{"formula": "C18H10Cl2O2S2", "sg": "No. 2", "case": "at 2 GPa", "xc": "r2SCAN+D3(BJ)", "first-shell O bond distance (max.) [Å]": 1.225, "volume change [%]": -9.823}
{"formula": "IrRu7", "sg": "No. 225", "xc": "DFT-r2SCAN", "formation enthalpy [eV per atom]": 0.08}
{"formula": "KBrI6", "sg": "No. 166", "xc": "DFT-HSE06", "calculated direct band gap [eV]": 2.144, "orientationally averaged effective hole mass (harmonic average) [mₑ]": 1.661}
{"formula": "In3Al2N2As3", "sg": "No. 44", "xc": "DFT-PBEsol", "formation enthalpy [eV per atom]": -0.16}